Calculated properties

Calculations on cleavage on the (110) plane of TiO2 in I41/amd (anatase structure, cut between atomic planes 1.34 Å apart, with Ti and O outermost on both sides) with DFT-r2SCAN (remark: on a k-mesh that may miss the band edges) yield a calculated band gap (at a rigid opening of 1.05 Å) of 1.95 eV, a calculated band gap (at a rigid opening of 1.4 Å) of 1.89 eV, a calculated band gap (at a rigid opening of 1.9 Å) of 1.84 eV, a calculated band gap (at a rigid opening of 2.6 Å) of 1.81 eV and a calculated band gap (at a rigid opening of 3.6 Å) of 1.79 eV.

Calculations on WS2 in P6_3/mmc (2H structure, tensile strain applied along [2-1-10], other strain components free to relax) with r2SCAN+rVV10 (remark: the structure may change to another form before the highest stress; on a k-mesh that may miss the band edges) yield a calculated band gap (at 20% tensile strain) of 0.00 eV, a calculated band gap (at 22.5% tensile strain) of 0.00 eV and a calculated band gap (at 25% tensile strain) of 0.00 eV.